| Formula | Symmetry | Method | E_form [eV per atom] |
|---|---|---|---|
| Sr2NF | R-3m | r2SCAN+rVV10 | -2.13 |